{"formula": "4H-SiC", "sg": "P63mc", "case": "Re on Si's site, 4H polytype, charge +1, spin 1, on the quasi-cubic site of Si, about C3v symmetry, nucleus: C with 3 Si at 1.90 to 1.91 Å and 1 Re at 1.99 Å, 1.99 Å from the atom with the most spin", "xc": "PBEsol on HSE06 geometries", "A_iso(¹³C) [MHz]": -10.2, "¹³C anisotropic hyperfine parameter b (A∥ = a + 2b) [MHz]": -0.85, "local spin population from Voronoi analysis [electrons]": 0.071}
{"formula": "carbon", "sg": "#227", "case": "niobium at a substitutional site, charge -1, spin 1, about Td symmetry, nucleus: C with 4 C at 1.52 to 1.55 Å, 3.94 Å from the atom with the most spin, mean of 12 alike", "xc": "r2SCAN on HSE06 geometries", "remark": "in a test radical the isotropic part was over 25% off the all-electron value", "A_iso(¹³C) [MHz]": 1.19, "¹³C anisotropic hyperfine parameter b (A∥ = a + 2b) [MHz]": 0.47}